| compound | case | functional | remark | result |
|---|---|---|---|---|
| SiMe3Cl adsorbed on bare amorphous InGaZnO4 | coverage 0.86 per nm², reacted: split into SiC3H9 (on O) and Cl (on Zn), 1 Si-Cl bond opened | r²SCAN+rVV10 | not checked against measurements; one small patch, and a learned potential made the glass; other products may be lower | energy change on reactive adsorption of the gas-phase molecule (negative if exothermic) -2.76 eV |
| second transition state in the aqueous cleavage of the Hf-O bond of Hf(OH)3-OAl(OH)2(H2O) (a cluster model of doped or mixed HfO2) by F⁻ | 3 further explicit waters, etchant at 1 mol/L, a path on which the metal first binds the new group; at this point: Hf-O breaks | ωB97M-V/SMD//B3LYP-D4 | - | Hf-O Wiberg bond order (bond to the leaving group) 0.05; IAO atomic charge at the Hf centre 1.80 e; IAO atomic charge on the departing O atom -0.93 e |